Relaxed structures from a DFT study of Nb on W's site beside N on Se's site in free-standing monolayer 2H-WSe2

They can include metastable forms and reference structures, such as a clean host or a free molecule. Learned potentials proposed many of the starting structures, and made any amorphous part.

A slab (NNbSe71W35, charge +1, net moment 1 μB), relaxed in HSE06:
108
Lattice="19.7233 0 0 -9.8616 17.0809 0 0 0 19" pbc="T T F"
Se 0 1.949 7.667
Se -1.656 4.779 7.938
Se 1.656 4.78 7.938
Se 3.294 1.89 7.966
Se 6.581 1.895 7.998
Se 9.862 1.902 8.007
Se 13.142 1.895 7.997
Se 16.429 1.891 7.965
Se 4.936 4.748 7.984
Se 8.221 4.743 8.006
Se 11.502 4.743 8.006
Se 14.788 4.748 7.984
Se -3.293 7.608 7.981
Se 0 7.626 7.959
Se 3.293 7.608 7.981
Se 6.576 7.589 8.003
Se 9.862 7.59 8.012
Se 13.147 7.589 8.004
Se -4.929 10.435 8.003
Se -1.642 10.447 7.991
Se 1.642 10.447 7.991
Se 4.929 10.435 8.002
Se 8.22 10.434 8.007
Se 11.503 10.434 8.007
Se -6.548 13.263 7.988
Se -3.277 13.28 8
Se 0 13.288 7.998
Se 3.277 13.28 7.999
Se 6.548 13.263 7.988
Se 9.862 13.294 8.004
Se -8.173 16.102 7.971
Se -4.893 16.119 7.978
Se -1.63 16.13 7.998
Se 1.631 16.13 7.998
Se 4.893 16.119 7.978
Se 8.173 16.102 7.97
W -1.524 2.823 9.536
W 1.523 2.825 9.537
Nb -0.001 0.139 9.588
W 4.913 2.844 9.639
W 14.81 2.844 9.639
W -3.284 5.702 9.629
W 0 5.714 9.597
W 3.285 5.703 9.629
W -1.641 8.543 9.644
W 1.641 8.543 9.644
W -8.177 14.218 9.647
W 8.177 14.218 9.647
W -6.541 17.07 9.627
W 6.542 17.071 9.626
W 9.862 0.003 9.667
W 8.214 2.846 9.668
W 11.51 2.846 9.668
W 6.569 5.688 9.662
W 9.862 5.692 9.672
W 13.154 5.688 9.662
W -4.926 8.536 9.661
W 4.926 8.537 9.661
W 8.213 8.538 9.67
W 11.51 8.538 9.671
W -6.573 11.383 9.666
W -3.28 11.383 9.662
W 0 11.389 9.659
W 3.28 11.383 9.662
W 6.573 11.383 9.666
W 9.861 11.395 9.666
W -4.923 14.233 9.657
W -1.64 14.234 9.664
W 1.64 14.234 9.664
W 4.923 14.233 9.657
W -3.275 17.075 9.657
W 3.276 17.075 9.657
N 0.001 1.948 10.438
Se 3.199 1.9 11.246
Se 16.524 1.901 11.247
Se -1.606 4.703 11.242
Se 1.606 4.705 11.242
Se 6.552 1.897 11.316
Se 9.862 1.901 11.331
Se 13.172 1.897 11.316
Se 4.903 4.739 11.307
Se 8.211 4.742 11.331
Se 11.512 4.742 11.331
Se 14.82 4.738 11.307
Se -3.273 7.582 11.312
Se 0 7.58 11.297
Se 3.273 7.582 11.312
Se 6.565 7.584 11.328
Se 9.862 7.591 11.333
Se 13.158 7.584 11.328
Se -4.924 10.432 11.325
Se -1.638 10.43 11.32
Se 1.638 10.43 11.32
Se 4.925 10.432 11.325
Se 8.219 10.44 11.33
Se 11.504 10.44 11.33
Se -6.555 13.28 11.328
Se -3.283 13.282 11.324
Se 0 13.282 11.327
Se 3.283 13.282 11.324
Se 6.554 13.28 11.328
Se 9.862 13.313 11.306
Se -4.919 16.134 11.317
Se -1.64 16.131 11.329
Se 1.64 16.131 11.329
Se 4.92 16.135 11.316
Se -8.201 16.155 11.272
Se 8.201 16.154 11.271
